Formula & Functional & Shortest interfacial C–Rh bond, adsorbate C to surface Rh [angstrom] & Intramolecular C–C bond length of the adsorbed species [angstrom] & Longest C–H bond in the adsorbed species [angstrom] \\
\hline
CH2CC adsorbed on Rh(211) & rev-vdW-DF2 & 2.00 & 1.42 & 1.10 \\